L12 trinickel aluminide by EAM (force field) (remark: without LO-TO splitting) → highest zone-center phonon frequency 373 cm⁻¹
ordered SrS0.5Se0.5 in R-3m, rhombohedral by DFT-r2SCAN (remark: without LO-TO splitting) → highest zone-center phonon frequency 212 cm⁻¹
Ca4N2ClI in R-3m, rhombohedral by DFT-r2SCAN (remark: without LO-TO splitting) → highest zone-center phonon frequency 492 cm⁻¹
Pd2W in Immm, orthorhombic by DFT-r2SCAN (remark: without LO-TO splitting) → highest zone-center phonon frequency 224 cm⁻¹
Cs2RbAs in Fm-3m, cubic by PET-MAD-S 1.6 (machine-learned potential) (remark: without LO-TO splitting) → highest zone-center phonon frequency 89 cm⁻¹
B2 ZrRh by DFT-HSE06 (remark: without LO-TO splitting) → highest zone-center phonon frequency 151 cm⁻¹
Ac3H3I2ClBr3 in Cm by PET-OMat-S+D3(BJ) (machine-learned potential) (remark: without LO-TO splitting) → highest zone-center phonon frequency 1078 cm⁻¹
BiMgAu in F-43m, cubic, P = 3 GPa by DFT-r2SCAN (remark: without LO-TO splitting) → highest zone-center phonon frequency 186 cm⁻¹
full-Heusler SnPd2Ti by DFT-r2SCAN (remark: without LO-TO splitting) → highest zone-center phonon frequency 180 cm⁻¹
ScCu3S4 in Cmmm, orthorhombic by DFT-PBEsol (remark: without LO-TO splitting) → highest zone-center phonon frequency 339 cm⁻¹
VRuIrGa in F-43m, at 3 GPa by DFT-PBEsol (remark: without LO-TO splitting) → highest zone-center phonon frequency 229 cm⁻¹
LiHgBr3 in C2/m, -1% biaxial strain in the (001) plane by rVV10 (remark: without LO-TO splitting) → highest zone-center phonon frequency 273 cm⁻¹
Cr3N in P6_322, hexagonal, -3% (0001) biaxial strain by DFT-r2SCAN (remark: without LO-TO splitting) → highest zone-center phonon frequency 729 cm⁻¹
Ga3AgLa2 in P3m1, trigonal by DFT-PBEsol (remark: without LO-TO splitting) → highest zone-center phonon frequency 187 cm⁻¹
ZnAu2Pd2 in I4/mmm, tetragonal by DFT-r2SCAN (remark: without LO-TO splitting) → highest zone-center phonon frequency 215 cm⁻¹
ZnTeO4 in P2/c, at 8 GPa by DFT-PBEsol (remark: without LO-TO splitting) → highest zone-center phonon frequency 792 cm⁻¹